## Pb2BiTaO6 [P4/mmm]
r2SCAN+rVV10 results
V/N: 15 Å3/atom

## Ba2ZrTiO6 [P4mm, #99], -2% biaxial strain in the (110) plane
PET-OMAD-S (machine-learned potential) results
V/N: 13 Å3/atom

## Sn3CGe2 [I-4m2, #119]
GGA-PBEsol results
V/N: 24 Å3/atom

## Mg2CrMoO8 [Amm2, #38], -1.5% uniaxial strain along [100]
GGA-PBEsol results
V/N: 12 Å3/atom